Calculated properties

amorphous phase of In-Ga-Zn-O with 1:4:1 cation stoichiometry, O atom (bonded to 1 In and 3 Ga; 2.82 Å from the defect) at interstitial H (charge -1; as H on metal; nearest metals Ga at 1.6 Å, Ga at 2.2 Å, Ga at 3.2 Å, Ga at 3.3 Å and In at 3.4 Å) by HSE06 on r²SCAN geometries (remark: such values missed their lab check; a learned potential made the glass; usually not the lowest form at this charge; includes a lasting rearrangement of the glass) -> quadrupole coupling C_Q of ¹⁷O 3.90 MHz